DFT results

Calculations on the (0001) surface of BaZn3(BO3)2F2 in P-3 (ending in F over Ba, from the bulk band edges) with r²SCAN yield an electron affinity of 1.25 eV.

Calculations on Ti2FeNiSb2(10-11) in R3m (top layer Fe, then Ti, from the bulk band edges) with HSE yield an electron affinity of 2.50 eV.

Calculations on MgInGaF6(0001) in P312 (top layer a half-occupied layer of In, then 3 F, from the bulk band edges) with HSE yield an electron affinity of 1.69 eV.

Calculations on Sr2CoMoO6(10-1) in P-1 (top layer a half-occupied layer of Co, then SrO2, from the bulk band edges) with r²SCAN+U yield an electron affinity of 2.71 eV.

Calculations on the (310) surface of cubic CsGeBr3 in Pm-3m (ending in half a plane of Br over CsGeBr, from the bulk band edges) with HSE yield an electron affinity of 3.57 eV.

Calculations on Ba5Cd2Sb4O2(010) in C2/m (top layer Ba5Cd2Sb4O2, then Ba5Cd2Sb4O2, from the bulk band edges) with r²SCAN+rVV10 yield an electron affinity of 3.00 eV.

With HSE, we obtain for cubic perovskite SZO(210) (top layer a half-occupied layer of SrO, then ZrO2, from the bulk band edges) an electron affinity of 0.50 eV.

With r²SCAN, we obtain for Sr3Ga2O6(103) in I4/mmm (top layer 2 O, then Ga and Sr, from the bulk band edges) an electron affinity of 3.10 eV.

Calculations on potassium metavanadate(100) in Pbcm (top layer K, then O, from the bulk band edges) with r²SCAN yield an electron affinity of 1.92 eV.

Calculations on YCuS2(001) in Pnma (top layer Cu, then a half-occupied layer of S and 2 Y, from the bulk band edges) with r²SCAN yield an electron affinity of 3.62 eV.

With HSE, we obtain for BaMo2O2(P2O7)2(010) in P21/c (top layer a half-occupied layer of O, then a half-occupied layer of O, MoP, O, O, O, O, P, O, O, Ba, O, O, P, O, O, O, O, MoP, 2 O, 2 O and MoP, from the bulk band edges) an electron affinity of 4.54 eV.

Calculations on Cu2GaCrO4(01-11) in P-3m1 (top layer a half-occupied layer of O, then a half-occupied layer of CuO, a half-occupied layer of Ga, a half-occupied layer of CuO, a half-occupied layer of O and Cr, from the bulk band edges) with r²SCAN+U yield an electron affinity of 3.64 eV.

With HSE, we obtain for RbNaS(101) in P4/nmm (top layer Rb, then Na, from the bulk band edges) an electron affinity of 0.03 eV.

Calculations on the (100) surface of BaVOF4 in Fdd2 (ending in OF (out of OF3) over 2 F (out of OF3) and Ba2V2F2, from the bulk band edges) with HSE yield an electron affinity of 3.30 eV.

With r²SCAN+U, we obtain for the (100) surface of MnGeO4 in Cmmm (ending in O over MnGeO2, from the bulk band edges) an electron affinity of 6.99 eV.

Calculations on ScCrS3(0001) in R-3 (top layer Sc, then 3 S, from the bulk band edges) with HSE yield an electron affinity of 6.03 eV.

With r²SCAN+rVV10, we obtain for palladium(II) nitrate(10-1) in P21/c (top layer a half-occupied layer of O, then N, O, a half-occupied layer of O, a half-occupied layer of O, Pd, N, O, a half-occupied layer of O and 2 O, from the bulk band edges) an electron affinity of 5.26 eV.

Calculations on the (001) surface of Bi4SeS5 in C2/m (ending in half a plane of S over S and Bi, from the bulk band edges) with HSE yield an electron affinity of 5.20 eV.

Calculations on the (201) surface of cubic La2O3 in Ia-3 (ending in O (out of 3 O) over La, La, 2 O, 2 O (out of 3 O) and O, from the bulk band edges) with r²SCAN yield an electron affinity of 0.71 eV. When La2O3 (P-3m1) is measured, the electron affinity is 1.9 eV.

With r²SCAN+rVV10, we obtain for Cs2Li3I5(001) in C2/m (top layer a half-occupied layer of Li, then I, from the bulk band edges) an electron affinity of 1.85 eV.

With r²SCAN, we obtain for chalcopyrite zinc silicon arsenide(101) (top layer a half-occupied layer of As, then Zn, from the bulk band edges) an electron affinity of 3.41 eV.

With r²SCAN, we obtain for alpha-bismuth(III) oxide(11-1) (top layer O, then Bi, Bi, O and BiO2, from the bulk band edges) an electron affinity of 2.44 eV.

Calculations on Y2ZnO4(100) in C2/m (top layer O, then O and Y, from the bulk band edges) with HSE yield an electron affinity of 2.58 eV.

Calculations on chromium arsenate(100) in Imma (top layer O (out of 3 O), then CrAsO2, from the bulk band edges) with HSE yield an electron affinity of 5.05 eV.